Compound	Space group	Case	Method	Remark	Result
SnSeO₅	C2/c, monoclinic	-	PBEsol	-	energy at which optical absorption first reaches 10 per micrometre 3.323 eV; optical reflectivity at a wavelength of 589 nm 13.62 %; refractive index at a wavelength of 589 nm 2.169; absorption index k at 589 nm 0.009; refractive index at a wavelength of 193 nm 1.911; absorption index k at 193 nm 0.604
rock salt CdSe	-	Lu substitutional on Cd, sublattice concentration 1/16	PBEsol	-	substitution energy -3.48 eV
CrBaO₄	I4₁/a, tetragonal	W substitutional on Cr, sublattice concentration 1/10	PBEsol	doubtful: two programs disagree under PBEsol	substitution energy -1.31 eV
FeZr₂Sc	Pnma, orthorhombic	(100)-oriented surface, film thickness 9.4 Å	PBEsol	-	DOS near EF (about ±0.2 eV) 1.245 states/eV per atom
Co₅RuTa₂	Cmmm, orthorhombic	Ni substitutional on Ru, sublattice concentration 1/4	PET-OMat-S (machine-learned potential)	-	substitution energy -0.35 eV
NiVO4	C2/m	(110) surface, 10.5 Å film	PBEsol	-	DOS near EF (about ±0.2 eV) 0.271 states/eV per atom; spin polarization around the Fermi energy 83.54 %; largest atomic spin magnetic moment 0.667 μB
AlPdMg₄	I422, tetragonal	(100)-oriented surface, film thickness 16.8 Å	PBEsol	-	DOS near EF (about ±0.2 eV) 0.445 states/eV per atom
Ba5Hf4S13	I4/mmm	-	r2SCAN	-	lattice constant a 4.988 Å; c 45.58 Å
Cu₄Sr₄Si₇Ge	Cm, monoclinic	-	r2SCAN	-	compression modulus 75 GPa
ZnSnSSe	P3m1, trigonal	-	LDA	doubtful: it includes the strain energy of another functional's geometry	ΔHf -0.48 eV per atom
In₂GaN₃	Cc, monoclinic	-	HSE06	-	energy at which optical absorption first reaches 10 per micrometre 2.432 eV; optical reflectivity at a wavelength of 589 nm 19.56 %; refractive index at a wavelength of 589 nm 2.529; absorption index k at 589 nm 0.349; refractive index at a wavelength of 193 nm 2.497; absorption index k at 193 nm 1.066
RbKCdO2	I4mm	-	r2SCAN	-	mean atomic volume 23.0 Å³/atom
ZrYPSe	R3m, rhombohedral	(112̄0)-oriented surface, film thickness 3.8 Å	PET-OMat-S (machine-learned potential)	-	surface energy γ 1.07 J/m2
spinel Ni₂GeO₄	-	As substitutional on Ge, sublattice concentration 1/4	r2SCAN0	-	calculated largest spacing between adjacent energy levels near the Fermi level 1.994 eV; calculated occupied-unoccupied gap 1.417 eV; net spin magnetic moment per cell 15 μB; largest atomic spin magnetic moment 1.766 μB
CuPt₆Fe	Fm3̄m, cubic	neutral vacant Fe site, 32-site supercell	r2SCAN+rVV10	not the ground state	DOS near EF (about ±0.4 eV) 0.828 states/eV per atom; spin polarization around the Fermi energy -8.51 %; largest atomic spin magnetic moment 3.531 μB
Mn₂Hf	P6₃/mmc, hexagonal	(101̄0)-oriented surface, film thickness 12.6 Å	PBEsol	-	mean nearest-neighbour distance 2.506 Å; film thickness (nucleus to nucleus) 11.34 Å; min. internuclear distance 2.296 Å